First-principles data

Compound, Symmetry, Theory, Calculated minimum vertical band gap [eV]
Ba4AsTe2Br, "I4/mmm, tetragonal", WC, 0.673